Calculated properties

[DFT (PBEsol)] Hf2Au in I4/mmm, +2.4% equibiaxial strain in (001): basal-plane ρλ = 18.80 10⁻¹⁶ Ω m², ρ0 × λ (∥ c) = 24.44 10⁻¹⁶ Ω m², strain-induced change in total energy = 9.834 meV atom⁻¹, average in-plane stress (σxx + σyy)/2 (tensile > 0) = 3.138 GPa
[PET-MAD-S 1.6+D3(BJ) (machine-learned potential)] Na2LiF3 in Immm: Hill shear modulus = 36.71 GPa, Young's modulus (Voigt–Reuss–Hill average) = 91.61 GPa, ω_max(Γ) of the simulation cell = 379.9 1/cm, VRH Poisson's ratio = 0.248, longitudinal sound speed in the polycrystalline material = 6.189 km/s, polycrystalline shear wave velocity = 3.585 km/s
[PET-OMat-S (machine-learned potential)] AgMo3 in P4/mmm (remark: without LO-TO splitting): highest phonon wavenumber at q = 0 (without LO–TO splitting) = 242 1/cm
[DFT (PBE)] MgAl2O4 spinel: hole effective mass mh* harmonically averaged over directions = 2.555 m₀